Calculated properties

formula, space group, theory, remark, highest zone-center phonon frequency [cm⁻¹]
Sn2PtS4Se2, P3m1, PET-OMat-S+D3(BJ) (machine-learned potential), without LO-TO splitting, 337